Simulation summary

r2SCAN+rVV10 run on ReTaO6 (P21) finished: ρ = 7.46 g/cm³, formation energy ΔE_cp relative to the most competing phases = 9 meV atom⁻¹, E_coh per atom = 6.47 eV per atom
r²SCAN run on Be2Rh3Ge (P-3m1) finished: ρ = 9.45 g/cm³, formation energy ΔE_cp relative to the most competing phases = -10 meV atom⁻¹, E_coh per atom = 5.31 eV per atom, DOS(E_F) = 0.17 per eV per atom
GGA-PBE run on TcPa (Pm-3m) finished: ρ = 13.43 g/cm³, E_coh per atom = 7.07 eV per atom, DOS(E_F) = 1.33 per eV per atom
r2SCAN+rVV10 run on TiNiAs (F-43m) finished: ρ = 6.82 g/cm³, formation energy ΔE_cp relative to the most competing phases = 153 meV atom⁻¹, E_coh per atom = 4.99 eV per atom, DOS(E_F) = 0.77 per eV per atom
r²SCAN run on MgCuO2 (C2/m) finished: ρ = 5.10 g/cm³, E_coh per atom = 4.64 eV per atom
r²SCAN run on PdBa2RbH5 (I4/mcm) finished: ρ = 4.57 g/cm³, formation energy ΔE_cp relative to the most competing phases = 48 meV atom⁻¹, E_coh per atom = 2.79 eV per atom
r²SCAN run on Zn3As2O8 (R-3m) finished: ρ = 5.61 g/cm³, formation energy ΔE_cp relative to the most competing phases = 55 meV atom⁻¹, E_coh per atom = 4.00 eV per atom; vs measured: Zn3As2O8 (phase not stated): density 4.913 g/cm³ (288 K)
r²SCAN run on double perovskite Cs2AgInF6 (Fm-3m) finished: ρ = 5.39 g/cm³, formation energy ΔE_cp relative to the most competing phases = -24 meV atom⁻¹, E_coh per atom = 3.83 eV per atom
GGA-PBE run on Rh6Ge4Bi (P-6m2) finished: ρ = 10.58 g/cm³, formation energy ΔE_cp relative to the most competing phases = 14 meV atom⁻¹, E_coh per atom = 5.15 eV per atom, DOS(E_F) = 0.48 per eV per atom
r²SCAN run on CsPaO3 (Pm-3m) finished: ρ = 7.86 g/cm³, formation energy ΔE_cp relative to the most competing phases = -134 meV atom⁻¹, E_coh per atom = 6.39 eV per atom
r2SCAN+rVV10 run on Ir4K3Ge4 (I-43m) finished: ρ = 8.63 g/cm³, formation energy ΔE_cp relative to the most competing phases = 114 meV atom⁻¹, E_coh per atom = 4.72 eV per atom, DOS(E_F) = 0.59 per eV per atom
r2SCAN+rVV10 run on Zr4P5Se3 (P4mm) finished: ρ = 5.85 g/cm³, formation energy ΔE_cp relative to the most competing phases = 27 meV atom⁻¹, E_coh per atom = 5.41 eV per atom, DOS(E_F) = 0.24 per eV per atom
r2SCAN+rVV10 run on CuKRbP (Pnma) finished: ρ = 3.38 g/cm³, formation energy ΔE_cp relative to the most competing phases = 4 meV atom⁻¹, E_coh per atom = 2.77 eV per atom
vdW-DF-cx run on Sn4TeSe3 (Pm) finished: ρ = 6.32 g/cm³, formation energy ΔE_cp relative to the most competing phases = 20 meV atom⁻¹
r²SCAN run on CuPS3 (P42/mnm) finished: ρ = 2.42 g/cm³, formation energy ΔE_cp relative to the most competing phases = 142 meV atom⁻¹, E_coh per atom = 3.39 eV per atom
r2SCAN+D4 run on GaScS3 (P-3m1) finished: ρ = 3.22 g/cm³, formation energy ΔE_cp relative to the most competing phases = 38 meV atom⁻¹